First-principles data

With r2SCAN+D3(BJ), we obtain for PN2F5 (Immm) (remark: doubtful: two programs disagree under rev-vdW-DF2) a volume of 13.9 Å³/atom.